Calculated properties

Task: estimate the optB88-vdW//rev-vdW-DF2 result for an adlayer of cod on Si-terminated PtSi(011) (axes b < a < c) (1.58 nm² cell, cod: 1,5-cyclooctadiene) (remark: not checked against measurements; a forced packing, past saturation).
Answer: mean adsorption energy per adsorbate (negative if bound) (3.8 per nm²) -1.15 eV

Q: What does r2SCAN+rVV10//rev-vdW-DF2 give for a layer of adsorbed CH3 on the Al-terminated γ-TiAl(110) slab (slab cell with a surface area of 1.37 nm²) (remark: not checked against measurements; the surface itself rearranges; at best metastable in rev-vdW-DF2; the slab's lower magnetic state isn't used)?
A: The mean adsorption energy per adsorbate (negative if bound) (8.8 per nm²) is -1.76 eV, the mean adsorption energy per adsorbate (negative if bound) (11.7 per nm²) is -1.68 eV and the mean adsorption energy per adsorbate (negative if bound) (14.6 per nm²) is -1.23 eV.

Task: estimate the rev-vdW-DF2 result for an adlayer of CO on Ni/Si-terminated NiSi(111) (1.16 nm² cell) (remark: not checked against measurements).
Answer: mean adsorption energy per adsorbate (negative if bound) (0.9 per nm²) -1.07 eV, mean adsorption energy per adsorbate (negative if bound) (3.5 per nm²) -1.21 eV, mean adsorption energy per adsorbate (negative if bound) (5.2 per nm²) -1.23 eV, mean adsorption energy per adsorbate (negative if bound) (6.9 per nm²) -1.08 eV, mean adsorption energy per adsorbate (negative if bound) (8.6 per nm²) -0.97 eV and mean adsorption energy per adsorbate (negative if bound) (10.4 per nm²) -0.86 eV

Task: estimate the rev-vdW-DF2 result for AlF/Rh(211) (slab cell with a surface area of 1.07 nm²) (remark: not checked against measurements; lies above a mixture of thinner and denser layers in rev-vdW-DF2).
Answer: mean adsorption energy per adsorbate (negative if bound) (3.7 per nm²) -3.86 eV, mean adsorption energy per adsorbate (negative if bound) (6.6 per nm²) -3.91 eV, mean adsorption energy per adsorbate (negative if bound) (7.5 per nm²) -3.83 eV, mean adsorption energy per adsorbate (negative if bound) (9.4 per nm²) -3.80 eV, mean adsorption energy per adsorbate (negative if bound) (12.2 per nm²) -3.65 eV and mean adsorption energy per adsorbate (negative if bound) (13.1 per nm²) -3.55 eV

Task: estimate the rev-vdW-DF2 result for C6H6-covered Ru/Si-terminated RuSi(110) in the CsCl structure (slab cell with a surface area of 1.7 nm²) (remark: not checked against measurements; at best metastable in rev-vdW-DF2; a forced packing, past saturation).
Answer: mean adsorption energy per adsorbate (negative if bound) (2.9 per nm²) 0.51 eV

Task: estimate the optB88-vdW//rev-vdW-DF2 result for NO/Mo(110) (slab cell with a surface area of 1.12 nm²).
Answer: mean adsorption energy per adsorbate (negative if bound) (0.9 per nm²) -3.80 eV, mean adsorption energy per adsorbate (negative if bound) (3.6 per nm²) -3.86 eV, mean adsorption energy per adsorbate (negative if bound) (5.3 per nm²) -3.67 eV, mean adsorption energy per adsorbate (negative if bound) (7.1 per nm²) -3.41 eV, mean adsorption energy per adsorbate (negative if bound) (8.9 per nm²) -3.08 eV and mean adsorption energy per adsorbate (negative if bound) (10.7 per nm²) -2.88 eV

Q: What does rev-vdW-DF2 give for CH3/Ru(0001) (slab cell with a surface area of 1.02 nm²)?
A: The mean adsorption energy per adsorbate (negative if bound) (1.0 per nm²) is -2.48 eV, the mean adsorption energy per adsorbate (negative if bound) (2.9 per nm²) is -2.44 eV, the mean adsorption energy per adsorbate (negative if bound) (3.9 per nm²) is -2.42 eV, the mean adsorption energy per adsorbate (negative if bound) (5.9 per nm²) is -2.31 eV, the mean adsorption energy per adsorbate (negative if bound) (6.9 per nm²) is -2.28 eV and the mean adsorption energy per adsorbate (negative if bound) (7.9 per nm²) is -2.25 eV.

Task: estimate the RPBE//rev-vdW-DF2 result for an adlayer of CH3 on Si-terminated HfSi(210) (axes b < c < a) (1.07 nm² cell) (remark: not checked against measurements; the surface itself rearranges; at best metastable in rev-vdW-DF2; a forced packing, past saturation).
Answer: mean adsorption energy per adsorbate (negative if bound) (12.2 per nm²) -0.75 eV